Relaxed structures from a DFT study of these cases:
- N on O's site with added H near the interface of amorphous Al2O3 on amorphous InGa3Zn2O8
- N on O's site near the interface of amorphous Al2O3 on amorphous InGa3Zn2O8

They can include metastable forms and reference structures, such as a clean host or a free molecule. Learned potentials proposed many of the starting structures, and made any amorphous part.

A periodic cell (Al52Ga30HIn10NO157Zn20, charge +4, net moment 2 μB), relaxed in r2SCAN:
271
Lattice="11 0 0 0 11 0 0 0 25.3497" pbc="T T T"
Ga 8.257 3.911 0.216
O 7.788 9.397 0.216
O 0.276 9.895 0.277
In 2.498 3.855 0.393
O 5.475 7.098 0.455
Zn 7.379 0.33 0.621
Zn 3.654 0.684 0.731
Ga 9.533 9.131 0.891
Ga 5.504 5.208 0.963
Ga 3.402 7.258 1.007
O 8.848 5.479 1.072
O 5.869 3.243 1.18
O 3.639 5.396 1.189
In 10.905 6.194 1.233
O 1.483 7.704 1.217
O 9.006 2.824 1.528
Zn 10.941 2.884 1.629
O 0.393 1.018 1.723
O 3.023 2.302 1.714
Zn 1.458 9.647 1.869
O 3.253 10.233 1.922
O 8.947 10.58 2.087
O 6.228 0.439 2.233
O 0.672 4.502 2.325
O 9.779 7.815 2.289
Ga 6.045 2.199 2.648
Zn 8.186 6.446 2.645
O 5.972 5.563 2.801
O 3.927 7.784 2.755
O 7.154 8.04 2.972
Ga 10.27 0.409 3.051
Zn 8.773 3.738 3.15
Ga 5.576 7.323 3.448
In 7.265 10.035 3.41
Ga 2.808 2.043 3.489
O 0.329 9.846 3.537
Ga 3.855 9.995 3.601
O 7.31 2.633 3.915
O 4.632 2.66 3.886
Zn 4.703 4.702 3.939
O 0.851 6.764 3.887
Ga 10.605 8.101 3.907
Ga 1.159 4.863 4.06
O 10.002 1.853 4.199
O 8.791 5.32 4.158
Zn 2.709 7.165 4.217
O 2.914 0.469 4.421
O 5.441 9.69 4.458
O 1.695 3 4.561
O 3.01 5.265 4.653
O 8.582 10.722 4.899
O 2.956 8.895 5.021
Zn 1.492 10.233 5.019
Ga 8.298 1.576 5.106
O 5.221 7.136 5.285
Ga 5.418 2.553 5.582
O 10.039 8.155 5.631
Zn 10.852 2.789 5.728
O 5.907 4.331 5.753
O 0.402 4.739 5.808
O 6.584 1.204 5.962
In 7.94 4.886 5.994
Ga 4.589 8.758 6.005
O 8.79 2.89 6.414
In 2.371 4.059 6.506
Zn 10.689 6.43 6.527
Zn 4.907 5.85 6.696
In 9.074 9.646 6.664
O 3.97 2.405 6.788
O 0.97 10.544 6.789
Zn 2.457 0.848 6.994
O 4.437 10.442 6.962
O 7.071 9.265 7.229
Ga 6.228 10.891 7.186
O 1.141 2.413 7.268
O 9.036 5.904 7.364
O 1.192 7.257 7.409
O 3.44 5.237 7.765
O 4.331 8.028 7.837
Ga 0.908 8.992 7.771
O 9.055 0.361 7.904
O 6.239 5.984 8.104
In 8.185 2.217 8.385
Ga 4.556 1.989 8.517
Zn 2.727 6.874 8.518
O 6.22 1.186 8.59
O 10.153 9.083 8.572
Ga 3.949 9.758 8.706
In 6.386 7.928 8.808
O 3.294 0.726 8.931
Ga 0.543 2.6 8.998
O 2.191 9.277 9.045
Zn 9.087 5.123 9.096
O 9.875 3.248 9.36
O 7.446 3.921 9.351
Ga 5.852 4.784 9.445
Ga 9.783 10.881 9.601
O 4.596 3.378 9.704
O 1.662 3.872 9.748
O 5.531 9.669 9.697
O 0.312 0.946 9.851
Ga 9.722 8.006 10.091
Zn 1.872 10.929 10.138
O 10.347 6.291 10.171
O 7.945 7.554 10.165
Zn 6.579 0.168 10.405
O 8.382 0.979 10.383
O 2.444 6.851 10.71
Ga 3.079 3.284 10.754
O 5.581 6.032 10.834
O 10.15 9.599 11.056
In 0.857 5.337 11.19
In 9.248 2.66 11.413
O 2.838 9.89 11.438
Zn 7.555 6.198 11.548
O 2.62 1.709 11.592
Ga 3.989 6.17 11.694
O 5.682 0.661 12.022
Ga 2.294 8.299 12.012
Zn 3.907 0.237 12.056
O 0.14 3.487 12.066
O 8.315 4.449 12.074
O 3.097 4.588 12.085
O 5.736 3.624 12.263
Ga 1.047 1.702 12.65
O 10.239 1.127 12.689
Ga 10.77 10.045 12.784
O 3.704 7.49 12.953
O 0.767 8.389 13.08
N 5.246 3.051 13.236
O 7.724 7.367 13.19
O 0.539 5.779 13.293
O 1.333 10.972 13.457
Ga 6.298 1.2 13.649
O 7.949 2.108 13.723
Zn 3.447 3.652 13.806
Al 8.075 3.97 13.759
Al 0.282 4.139 13.842
H 7.577 6.566 13.781
O 1.581 2.853 13.994
O 9.568 10.103 14.169
Ga 7.071 8.669 14.315
Al 0.547 7.164 14.404
O 6.674 10.431 14.355
Ga 9.447 1.057 14.534
O 9.671 3.943 14.461
O 7.096 5.171 14.517
Al 3.714 7.492 14.769
O 4.103 5.664 14.99
O 5.649 7.633 15.102
O 3.224 9.287 15.097
Al 1.874 10.522 15.093
O 2.042 6.856 15.27
O 5.574 1.458 15.39
Al 5.78 5.654 15.543
O 10.229 7.569 15.55
O 10.67 1.94 15.774
O 3.243 3.441 15.764
O 0.838 4.324 15.801
Al 9.749 9.402 15.815
O 2.417 0.952 15.906
Al 1.555 2.478 15.868
Al 2.53 5.207 15.917
O 8.022 8.479 16.039
Al 6.561 0.119 16.107
O 8.496 0.19 16.117
O 0.504 9.877 16.061
Al 10 3.657 16.251
Al 4.722 2.674 16.407
O 5.778 4.1 16.609
Al 8.891 6.922 16.601
O 8.312 2.926 16.666
O 9.101 5.186 16.716
Al 3.915 9.436 16.734
O 5.596 9.822 16.737
Al 6.144 8.115 16.921
O 6.845 6.363 16.997
Al 7.453 4.404 17.154
O 4.194 7.716 17.153
Al 8.388 1.387 17.428
O 2.641 5.372 17.658
O 2.812 10.233 17.712
O 6.734 0.997 17.766
O 1.625 2.576 17.814
Al 1.055 9.676 17.799
O 4.284 1.872 17.94
O 10.414 3.502 18.133
Al 2.674 0.99 18.21
O 1.47 7.972 18.164
Al 2.959 7.032 18.257
O 10.283 9.192 18.287
Al 1.321 4.362 18.409
O 9.05 6.927 18.495
O 0.863 0.286 18.579
O 0.208 5.744 18.611
O 6.759 8.346 18.565
O 9.439 0.985 18.703
Al 0.011 1.884 18.653
Al 9.57 5.007 18.848
O 7.686 4.794 18.893
Al 7.263 6.662 18.898
Al 10.868 7.484 18.93
Al 5.64 1.587 19.04
Al 9.556 10.353 19.451
O 4.614 9.179 19.757
Al 6.334 9.63 19.791
O 3.518 6.729 19.891
O 2.938 0.707 20.014
O 6.218 2.871 20.137
O 1.949 4.21 20.114
O 6.023 6.3 20.099
O 8.056 9.983 20.195
O 5.948 0.413 20.297
O 0.47 1.944 20.345
Al 1.128 0.193 20.503
O 1.867 9.509 20.513
Al 6.14 4.597 20.616
O 9.751 4.812 20.61
O 0.064 7.432 20.692
Al 4.917 7.637 20.841
Al 3.536 10.137 20.784
Al 2.974 5.428 20.899
O 10.469 10.489 20.893
Al 1.368 3.012 21.308
O 4.409 4.482 21.39
O 6.374 8.659 21.411
Al 6.74 1.639 21.514
Al 0.031 5.797 21.535
Al 1.619 8.09 21.574
O 1.797 6.245 21.932
O 3.524 8.387 21.924
Al 7.755 9.613 21.918
O 8.38 2.367 21.956
O 7.236 4.856 22.035
Al 8.919 4.216 22.091
O 1.163 0.327 22.327
O 2.688 2.476 22.375
O 0.381 4.004 22.352
O 4.009 10.939 22.45
Al 10.709 10.229 22.644
O 7.064 0.108 22.684
Al 4.205 3.29 22.667
O 5.685 2.359 22.8
O 9.79 5.955 22.833
O 9.176 9.08 22.796
O 5.099 6.616 22.854
Al 2.601 0.813 23.08
O 0.807 8.779 23.075
Al 6.572 5.834 23.36
Al 4.207 7.993 23.487
Al 5.447 10.848 23.489
Al 8.816 1.775 23.579
Al 9.292 7.461 23.563
O 10.093 0.581 23.931
O 9.325 3.603 23.94
O 7.585 7.157 23.975
Al 0.086 4.015 24.061
O 5.433 9.171 24.088
O 4.137 3.491 24.42
O 2.227 0.535 24.75
Al 5.776 2.609 24.73
O 6.614 4.627 24.727
O 2.914 7.966 24.659
O 7.564 1.965 24.834
Al 1.08 8.359 24.802
O 5.231 0.851 24.94
O 0.658 2.638 25.041
O 0.946 5.21 24.994
O 10.282 7.697 25.017
Al 6.605 8.221 25.031
Al 0.508 0.759 25.235

A periodic cell (Al52Ga30HIn10NO157Zn20, charge +6), relaxed in r2SCAN:
271
Lattice="11 0 0 0 11 0 0 0 25.3497" pbc="T T T"
Ga 8.247 3.863 0.192
O 7.763 9.379 0.219
O 0.277 9.867 0.291
In 2.484 3.8 0.351
O 5.425 7.044 0.385
Zn 7.398 0.33 0.667
Zn 3.652 0.663 0.765
Ga 5.575 5.196 0.911
Ga 9.515 9.129 0.882
Ga 3.387 7.207 1.03
O 8.797 5.446 1.061
O 5.883 3.234 1.153
In 10.861 6.182 1.231
O 1.476 7.671 1.236
O 3.654 5.295 1.304
O 9.004 2.789 1.504
Zn 10.945 2.863 1.644
O 0.392 1 1.717
O 3.018 2.312 1.746
Zn 1.46 9.609 1.891
O 3.222 10.287 2.039
O 8.915 10.571 2.077
O 6.229 0.475 2.272
O 9.73 7.814 2.276
O 0.578 4.514 2.353
Zn 8.147 6.473 2.606
Ga 6.049 2.243 2.661
O 5.93 5.5 2.788
O 3.921 7.721 2.758
Ga 10.246 0.402 3.03
O 7.074 8.024 2.989
Zn 8.782 3.786 3.077
Zn 4.178 4.685 3.246
In 7.223 10.019 3.428
Ga 2.773 2.04 3.523
Ga 5.543 7.214 3.501
O 0.291 9.837 3.526
Ga 3.841 10.08 3.709
O 7.299 2.748 3.922
O 4.604 2.767 3.852
O 0.789 6.811 3.929
Ga 10.519 8.115 3.91
Ga 1.038 4.914 4.081
O 8.879 5.37 4.084
O 9.998 1.856 4.154
Zn 2.656 7.206 4.213
O 1.642 3.024 4.546
O 2.855 0.52 4.555
O 2.923 5.286 4.554
O 5.426 9.773 4.552
O 8.559 10.742 4.886
O 2.938 8.921 5.032
Zn 1.395 10.171 5.04
Ga 8.3 1.61 5.053
O 5.194 7.165 5.327
Ga 5.495 2.744 5.506
O 10.004 8.207 5.648
Zn 10.888 2.746 5.719
O 0.377 4.765 5.849
O 6.57 1.285 5.871
In 8.123 4.885 5.927
Ga 4.564 8.779 6.04
O 6.156 4.304 6.128
O 8.883 2.88 6.376
In 2.399 4.085 6.432
Zn 10.719 6.502 6.538
O 4.012 2.482 6.709
Zn 5.046 5.812 6.677
In 9.056 9.711 6.676
Zn 2.573 0.872 6.772
O 0.997 10.583 6.812
O 4.372 10.533 6.96
Ga 6.169 10.99 7.065
O 1.211 2.418 7.235
O 7.038 9.386 7.259
O 9.044 5.989 7.361
O 1.185 7.328 7.465
O 3.489 5.256 7.683
Ga 0.913 9.067 7.833
O 9.113 0.43 7.904
O 4.312 8.162 7.873
In 8.184 2.272 8.319
O 6.153 6.163 8.259
Ga 4.557 2.08 8.441
Zn 2.809 6.903 8.367
O 6.222 1.254 8.52
O 10.135 9.132 8.594
Ga 3.919 9.891 8.727
Ga 0.575 2.624 8.932
In 6.373 8.101 8.853
O 3.32 0.833 8.978
Zn 9.095 5.15 9.044
O 2.178 9.364 9.118
O 9.907 3.296 9.301
O 7.467 3.967 9.343
Ga 5.87 4.83 9.44
Ga 9.794 10.931 9.601
O 4.627 3.411 9.715
O 1.673 3.913 9.74
O 5.462 9.787 9.802
O 0.298 1.036 9.91
Ga 9.697 8.07 10.107
Zn 1.877 0.022 10.151
O 7.907 7.685 10.238
Zn 6.551 0.31 10.341
O 10.24 6.322 10.254
O 8.377 1.02 10.378
Ga 3.076 3.272 10.712
O 2.457 6.84 10.748
O 5.648 5.86 11.026
In 0.832 5.378 11.139
O 10.171 9.649 11.07
In 9.342 2.664 11.327
Zn 7.658 6.197 11.486
O 2.806 9.958 11.506
O 2.657 1.741 11.639
Ga 3.998 6.196 11.7
Zn 3.985 0.239 11.98
O 5.663 0.986 12.009
O 0.173 3.527 12.047
Ga 2.315 8.325 12.003
O 8.274 4.367 12.085
O 3.252 4.526 12.106
O 5.878 3.667 12.221
O 10.254 1.163 12.703
Ga 1.072 1.685 12.656
Ga 10.8 10.042 12.792
O 3.721 7.51 12.962
O 0.786 8.392 13.072
O 7.8 7.264 13.218
N 5.539 3.751 13.277
O 0.604 5.781 13.286
O 1.315 10.988 13.518
Ga 6.447 0.983 13.624
O 7.958 2.048 13.748
H 7.556 6.467 13.737
Zn 3.298 3.797 13.846
Al 8.15 3.864 13.768
Al 0.299 4.148 13.813
O 1.553 2.843 14.013
O 9.587 10.094 14.174
O 6.832 4.914 14.323
Ga 7.12 8.553 14.346
O 6.675 10.305 14.336
O 9.71 3.916 14.448
Al 0.579 7.174 14.391
Ga 9.513 1.033 14.548
Al 3.716 7.497 14.772
O 4.068 5.634 14.981
O 5.669 7.553 15.093
O 3.247 9.287 15.115
Al 1.89 10.518 15.133
O 5.583 1.435 15.264
O 2.052 6.871 15.293
O 10.275 7.572 15.547
Al 5.726 5.602 15.599
O 3.258 3.416 15.737
O 10.678 1.93 15.8
O 0.845 4.331 15.812
Al 9.777 9.391 15.822
Al 1.542 2.472 15.893
O 2.417 0.949 15.973
Al 2.494 5.23 15.959
Al 6.56 0.092 16.107
O 8.481 0.159 16.105
O 8.045 8.416 16.05
O 0.517 9.87 16.088
Al 9.998 3.653 16.259
Al 4.723 2.602 16.376
O 9.005 5.178 16.537
O 8.31 2.896 16.622
O 5.782 4.028 16.593
Al 8.98 6.91 16.613
O 5.615 9.78 16.727
Al 3.927 9.407 16.758
Al 6.143 8.061 16.936
O 6.772 6.289 16.996
Al 7.454 4.355 17.169
O 4.207 7.683 17.151
Al 8.385 1.368 17.413
O 6.707 1.021 17.712
O 2.675 5.358 17.687
O 2.814 10.192 17.729
O 1.61 2.591 17.828
Al 1.061 9.641 17.831
O 4.274 1.825 17.909
O 10.348 3.476 18.121
Al 2.657 0.96 18.186
O 1.482 7.93 18.178
Al 2.99 7.022 18.3
O 10.291 9.148 18.302
Al 1.372 4.348 18.453
O 9.071 6.859 18.473
O 0.861 0.277 18.57
O 0.212 5.69 18.613
O 6.777 8.291 18.564
O 9.425 0.948 18.692
Al 10.99 1.87 18.658
O 7.735 4.75 18.877
Al 9.589 4.949 18.93
Al 7.269 6.603 18.893
Al 5.622 1.562 19.029
Al 10.889 7.44 18.952
Al 9.554 10.32 19.455
O 4.617 9.129 19.761
Al 6.337 9.578 19.796
O 3.526 6.7 19.932
O 2.939 0.673 19.999
O 6.195 2.846 20.128
O 1.964 4.192 20.149
O 6.027 6.244 20.087
O 8.057 9.941 20.192
O 5.962 0.378 20.266
O 0.467 1.934 20.345
Al 1.126 0.176 20.504
O 1.853 9.482 20.494
Al 6.098 4.556 20.648
O 9.769 4.769 20.664
O 0.069 7.382 20.709
Al 3.535 10.093 20.787
Al 4.933 7.588 20.89
O 10.467 10.475 20.894
Al 2.972 5.414 20.951
Al 1.371 2.981 21.329
O 4.4 4.452 21.422
O 6.384 8.624 21.414
Al 6.732 1.599 21.505
Al 0.044 5.764 21.596
Al 1.617 8.075 21.589
O 3.507 8.394 21.936
Al 7.76 9.584 21.92
O 8.366 2.334 21.95
O 7.225 4.832 22.031
O 1.805 6.239 21.979
Al 8.894 4.176 22.115
O 1.169 0.298 22.327
O 2.689 2.431 22.387
O 0.425 3.997 22.38
O 4.016 10.92 22.441
Al 10.709 10.206 22.648
O 7.061 0.078 22.68
Al 4.199 3.244 22.675
O 5.679 2.318 22.798
O 5.094 6.627 22.781
O 9.18 9.054 22.797
O 9.785 5.922 22.872
Al 2.605 0.769 23.092
O 0.808 8.762 23.087
Al 6.56 5.833 23.334
Al 4.187 7.974 23.496
Al 5.444 10.828 23.496
Al 8.805 1.724 23.569
Al 9.279 7.439 23.572
O 10.095 0.548 23.931
O 9.325 3.559 23.926
O 7.564 7.151 23.967
Al 0.077 3.995 24.074
O 5.406 9.153 24.095
O 4.141 3.488 24.421
Al 5.772 2.569 24.724
O 6.616 4.613 24.686
O 2.901 7.893 24.673
O 2.235 0.505 24.768
O 7.555 1.935 24.825
Al 1.07 8.329 24.813
O 5.208 0.83 24.949
O 0.663 2.612 25.041
O 0.945 5.183 25.019
O 10.272 7.676 25.023
Al 6.583 8.208 25.028
Al 0.509 0.729 25.241

A periodic cell (Al52Ga30HIn10NO157Zn20, charge +6, net moment 2 μB), relaxed in r2SCAN:
271
Lattice="11 0 0 0 11 0 0 0 25.3497" pbc="T T T"
Ga 8.23 3.878 0.201
O 7.764 9.378 0.207
O 5.395 7.034 0.341
O 0.263 9.865 0.29
In 2.461 3.8 0.368
Zn 7.44 0.342 0.687
Zn 3.64 0.662 0.782
Ga 5.552 5.195 0.906
Ga 9.505 9.118 0.891
O 8.781 5.464 1.045
Ga 3.354 7.197 1.042
O 5.853 3.232 1.146
In 10.846 6.178 1.25
O 1.454 7.673 1.241
O 3.638 5.29 1.308
O 8.976 2.797 1.508
O 0.364 0.996 1.732
O 2.995 2.304 1.746
Zn 10.917 2.858 1.667
Zn 1.44 9.613 1.901
O 3.214 10.262 2.024
O 8.906 10.572 2.072
O 6.219 0.466 2.25
O 0.58 4.506 2.349
O 9.719 7.811 2.285
Ga 6.027 2.23 2.65
Zn 8.131 6.454 2.621
O 5.924 5.51 2.769
O 3.903 7.71 2.755
O 7.058 8.03 2.937
Ga 10.224 0.394 3.06
Zn 8.764 3.753 3.115
Zn 4.192 4.687 3.268
In 7.214 10.018 3.428
Ga 2.761 2.042 3.527
Ga 5.535 7.23 3.489
O 0.28 9.835 3.536
Ga 3.83 10.072 3.7
O 4.59 2.758 3.843
O 7.271 2.714 3.921
O 0.786 6.803 3.905
Ga 10.516 8.106 3.919
O 9.972 1.879 4.149
Ga 1.038 4.906 4.082
O 8.847 5.353 4.097
Zn 2.65 7.199 4.235
O 2.852 0.512 4.537
O 1.627 3.022 4.546
O 5.42 9.752 4.525
O 2.92 5.281 4.559
O 8.575 10.74 4.869
O 2.936 8.918 5.031
Zn 1.403 10.179 5.042
Ga 8.283 1.604 5.072
O 5.191 7.163 5.31
Ga 5.484 2.72 5.5
O 9.985 8.192 5.647
Zn 10.864 2.762 5.728
O 0.372 4.768 5.846
O 6.56 1.262 5.881
In 8.092 4.899 5.962
Ga 4.569 8.774 6.039
O 6.125 4.303 6.078
O 8.86 2.882 6.383
In 2.388 4.083 6.445
Zn 10.718 6.497 6.559
O 4 2.477 6.702
Zn 5.02 5.808 6.657
In 9.049 9.701 6.679
Zn 2.547 0.874 6.823
O 0.977 10.589 6.806
O 4.383 10.516 6.949
Ga 6.177 10.978 7.1
O 1.188 2.426 7.233
O 7.034 9.366 7.255
O 9.055 5.98 7.377
O 1.201 7.34 7.43
O 3.475 5.269 7.683
Ga 0.908 9.069 7.826
O 9.083 0.423 7.904
O 4.313 8.141 7.869
O 6.198 6.144 8.184
In 8.176 2.275 8.341
Ga 4.555 2.084 8.436
Zn 2.791 6.908 8.403
O 6.215 1.251 8.538
O 10.135 9.133 8.589
Ga 3.924 9.873 8.711
O 3.307 0.829 8.93
Ga 0.556 2.638 8.934
In 6.37 8.064 8.86
Zn 9.088 5.162 9.077
O 2.18 9.367 9.101
O 9.89 3.298 9.314
O 7.455 3.977 9.34
Ga 5.865 4.855 9.414
Ga 9.791 10.935 9.599
O 4.611 3.436 9.682
O 1.659 3.925 9.717
O 5.464 9.772 9.782
O 0.297 1.035 9.881
Zn 1.879 0.036 10.124
Ga 9.705 8.069 10.11
O 10.281 6.334 10.229
O 7.921 7.671 10.232
Zn 6.562 0.278 10.357
O 8.377 1.023 10.385
Ga 3.07 3.309 10.697
O 2.452 6.88 10.712
O 5.628 5.992 10.918
In 0.857 5.39 11.144
O 10.189 9.653 11.064
In 9.32 2.685 11.348
Zn 7.615 6.205 11.514
O 2.753 9.976 11.505
O 2.677 1.755 11.607
Ga 4.001 6.217 11.665
Zn 3.969 0.215 11.998
O 5.682 0.84 12.041
O 0.178 3.537 12.042
Ga 2.302 8.329 11.989
O 5.791 3.577 12.053
O 8.273 4.392 12.085
O 3.176 4.593 12.062
Ga 1.104 1.724 12.643
O 10.293 1.172 12.677
Ga 10.83 10.076 12.776
O 3.718 7.524 12.943
N 5.426 3.252 13.089
O 0.802 8.423 13.099
O 7.774 7.274 13.227
O 0.588 5.807 13.287
O 1.342 0.03 13.542
Ga 6.447 1.047 13.658
O 7.999 2.063 13.76
Zn 3.439 3.836 13.817
Al 8.128 3.916 13.778
Al 0.308 4.165 13.794
H 7.562 6.465 13.773
O 1.606 2.888 13.993
O 9.615 10.129 14.154
Ga 7.103 8.573 14.328
Al 0.58 7.187 14.402
O 6.706 10.337 14.363
Ga 9.538 1.062 14.516
O 9.72 3.942 14.455
O 6.99 5.026 14.458
Al 3.724 7.493 14.746
O 4.098 5.631 14.964
O 5.655 7.586 15.108
O 3.244 9.287 15.13
Al 1.885 10.51 15.139
O 5.616 1.43 15.329
O 2.067 6.865 15.287
Al 5.776 5.62 15.565
O 10.268 7.595 15.555
O 3.288 3.412 15.74
O 10.711 1.943 15.781
Al 1.567 2.511 15.846
O 0.872 4.332 15.83
Al 9.757 9.428 15.797
Al 2.531 5.223 15.949
O 2.403 0.947 16.023
O 8.041 8.444 16.048
Al 6.596 0.079 16.118
O 8.539 0.139 16.123
O 0.515 9.883 16.115
Al 10.035 3.663 16.252
Al 4.768 2.639 16.383
O 8.352 2.908 16.645
O 5.798 4.063 16.625
Al 8.961 6.922 16.614
O 9.107 5.183 16.662
Al 3.947 9.381 16.761
O 5.623 9.792 16.754
Al 6.172 8.076 16.935
O 6.845 6.321 16.993
Al 7.486 4.38 17.147
O 4.233 7.675 17.184
Al 8.442 1.367 17.406
O 6.775 0.998 17.734
O 2.678 5.356 17.685
O 2.848 10.187 17.745
O 1.643 2.587 17.814
Al 1.074 9.635 17.847
O 4.304 1.819 17.911
Al 2.66 0.98 17.961
O 10.424 3.486 18.141
O 1.505 7.939 18.205
Al 3.004 7.011 18.305
Al 1.346 4.357 18.424
O 10.328 9.169 18.367
O 9.075 6.899 18.498
O 0.935 0.281 18.606
O 0.222 5.722 18.627
O 6.784 8.308 18.576
O 9.487 0.947 18.69
Al 0.044 1.876 18.658
O 7.731 4.758 18.882
Al 9.593 4.974 18.886
Al 7.283 6.618 18.892
Al 5.677 1.554 19.005
Al 10.891 7.457 18.963
Al 9.536 10.326 19.475
O 4.614 9.088 19.802
Al 6.323 9.572 19.805
O 3.529 6.698 19.946
O 2.959 0.564 19.969
O 6.222 2.83 20.121
O 1.945 4.191 20.135
O 6.037 6.242 20.079
O 8.03 9.987 20.209
O 5.908 0.374 20.271
O 0.5 1.915 20.358
O 1.862 9.516 20.519
Al 1.057 0.163 20.556
Al 6.13 4.547 20.61
O 9.775 4.769 20.64
O 0.076 7.404 20.724
Al 2.969 5.4 20.934
Al 4.962 7.539 20.909
Al 3.567 9.968 20.907
O 10.435 10.47 20.93
Al 1.355 3.009 21.332
O 4.408 4.441 21.388
O 6.394 8.61 21.424
Al 6.726 1.594 21.511
Al 0.034 5.766 21.582
Al 1.602 8.056 21.614
Al 7.75 9.588 21.935
O 8.366 2.326 21.951
O 7.227 4.826 22.018
O 1.801 6.221 21.973
O 3.49 8.381 21.972
Al 8.897 4.176 22.098
O 2.709 2.398 22.309
O 1.155 0.291 22.354
O 0.408 3.993 22.394
O 3.999 10.917 22.452
O 7.037 0.075 22.681
Al 4.199 3.248 22.655
Al 10.683 10.199 22.692
O 5.672 2.321 22.793
O 5.092 6.618 22.752
O 9.166 9.05 22.812
O 9.775 5.923 22.857
Al 2.591 0.776 23.116
O 0.799 8.759 23.097
Al 6.556 5.82 23.325
Al 4.191 7.939 23.53
Al 5.436 10.826 23.516
Al 8.797 1.74 23.581
Al 9.266 7.429 23.58
O 10.076 0.55 23.945
O 9.306 3.567 23.928
O 7.55 7.14 23.965
Al 0.057 4.002 24.09
O 5.398 9.146 24.096
O 4.103 3.484 24.399
Al 5.751 2.571 24.723
O 6.593 4.601 24.675
O 2.881 7.869 24.676
O 2.215 0.518 24.783
O 7.536 1.928 24.825
Al 1.054 8.318 24.826
O 5.166 0.843 24.937
O 0.639 2.614 25.049
O 0.93 5.19 25.023
O 10.261 7.669 25.025
Al 6.58 8.204 25.036
Al 0.489 0.732 25.263
